Computed values

According to rev-vdW-DF2 with spin-orbit coupling, a parallel bilayer of GaSe-type AlSe on HfSe2 in AbC AbbA stacking (sites lettered from the bottom, anions in capitals, strained to a common lattice) (remark: not checked against measurements) has a theoretical band-gap energy of 0.3 eV.
At the r2SCAN meta-GGA level, Hf₀.₅Zr₀.₅O₂:Si,Ce (3.12 and 3.12 cat%, respectively) in the monoclinic P21/c phase (zero pressure, one Hf₁₅Zr₁₅SiCeO₆₄ SQS) (remark: not checked against measurements) shows a theoretical band-gap energy (counting any defect levels) of 2.4 eV.
According to HSE06 on r2SCAN+rVV10 geometries, Hf₀.₂₅Zr₀.₇₅O₂:Si (6.25 cat%) in the monoclinic P21/c phase (zero pressure, one Zr₂₃Hf₇Si₂O₆₄ SQS) (remark: not checked against measurements) has a theoretical band-gap energy (counting any defect levels) of 5.5 eV.
At the DD-PBE0 on r2SCAN+rVV10 geometries level, a periodic (110) heterostructure of alternating SrTiO₃ and SrHfO₃ perovskite layers (repeated bilayer of 2 and 2 cation planes, free of stress, monoclinic space group Pc) (remark: not checked against measurements) shows a theoretical band-gap energy of 4.5 eV.
According to HSE06 on r2SCAN+rVV10 geometries, polar orthorhombic (Pca21) HfO2 with Y on 6.25% of the cation sites and compensating vacancies on 1.56% of the O sites ((111) film at +2% biaxial strain, one quasi-random Hf30Y2O63 cell, uniform polarization reversal with oxygen crossing the cation planes, through Pbcm) has a theoretical band-gap energy (at the transition state) of 4.9 eV.
According to HSE06 hybrid DFT, HfO₂, tetragonal, S.G. P42/nmc, cation sites 6.25% Y and 6.25% V (zero pressure, one Hf₂₈Y₂V₂O₆₄ SQS) (remark: not checked against measurements; the tetragonal cell is distorted, and is tetragonal only on average) has a theoretical band-gap energy (counting any defect levels) of 4.1 eV.
At the HSE06 hybrid DFT level, ZrO₂:Y,V (6.25 and 6.25 cat%, respectively) in the monoclinic P21/c phase (zero pressure, one Zr₂₈Y₂V₂O₆₄ SQS) (remark: not checked against measurements) shows a theoretical band-gap energy (counting any defect levels) of 3.6 eV.
According to HSE06 on r2SCAN+rVV10 geometries, the polar o-phase of ZrO₂ (Pca2₁) ((011) film biaxially strained by +1%, P reversal in 32 f.u., lowest path found, path unconstrained) (remark: the saddle is unconfirmed) has a theoretical band-gap energy (at the transition state) of 5.7 eV.
At the GGA-PBEsol level, silicon and titanium co-doped ZrO₂, antipolar orthorhombic phase (Pbca), at 3.12% and 3.12% of cation sites, respectively (zero pressure, one Zr₃₀SiTiO₆₄ SQS) (remark: not checked against measurements) shows a theoretical band-gap energy (counting any defect levels) of 3.0 eV.
According to HSE06 on r2SCAN+rVV10 geometries, Pca2₁ Hf₀.₅Zr₀.₅O₂ with an uncompensated oxygen-vacancy concentration of 3.12% of the O sublattice (Hf₁₆Zr₁₆O₆₂ SQS (one configuration), (111) film strained biaxially by +2%, collective polarization reversal with role reversal of polar and spacer layers) (remark: another path to the same state is lower) has a theoretical band-gap energy (at the transition state) of 2.0 eV.
At the HSE06 on r2SCAN+rVV10 geometries level, vacancy-compensated Ga-doped Pca2₁ ZrO₂, Ga on 6.25% of cation sites and vacancies on 1.56% of O sites (epitaxial constraint: polar phase (111), biaxial strain +1%, orientation of lowest energy for this phase, 1 SQS, Zr₃₀Ga₂O₆₃) (remark: not checked against measurements) shows a theoretical band-gap energy (counting any defect levels) of 5.1 eV.
According to r2SCAN+rVV10, perovskite BaZrO₃ with 1 Bi_Ba and 1 Li_Ba substitutions in 8 formula units (most stable ordering identified (P4mm), optimized at zero stress) (remark: not checked against measurements) has a theoretical band-gap energy of 3.9 eV.